Simulation summary

With r²SCAN+rVV10, we obtain for vacancy-ordered double perovskite cesium tellurium bromide (Fm-3m) (at 300 K) a phonon frequency below which 50% of the heat is carried of 30 1/cm and a phonon frequency below which 90% of the heat is carried of 200 1/cm.
With r²SCAN+rVV10, we obtain for Y2MnTe4 (Fd-3m) a first moment of the normalized yttrium partial phonon density of states of 131 1/cm, a first moment of the normalized manganese partial phonon density of states of 147 1/cm and a first moment of the normalized tellurium partial phonon density of states of 98 1/cm.
With r²SCAN+rVV10, we obtain for indium bismuthide (InBi) (P4/nmm) a phonon contribution to the Helmholtz free energy (T = 50 K) of 11 meV/atom, a phonon contribution to the Helmholtz free energy (T = 100 K) of 0.0 meV/atom, a phonon contribution to the Helmholtz free energy (T = 200 K) of -38 meV/atom, a phonon contribution to the Helmholtz free energy (T = 298 K) of -89 meV/atom, a phonon contribution to the Helmholtz free energy (T = 600 K) of -287 meV/atom and a phonon contribution to the Helmholtz free energy (T = 1000 K) of -611 meV/atom.
Calculations on holes in Y3BiO3 (C2/m) with HSE06 + SOC yield a 600 K Seebeck coefficient when doped to 1e+18 carriers per cubic centimeter of 579 μV/K, a 600 K Seebeck coefficient when doped to 1e+19 carriers per cubic centimeter of 404 μV/K, a 600 K Seebeck coefficient when doped to 1e+20 carriers per cubic centimeter of 210 μV/K and a 600 K Seebeck coefficient when doped to 1e+21 carriers per cubic centimeter of 51 μV/K.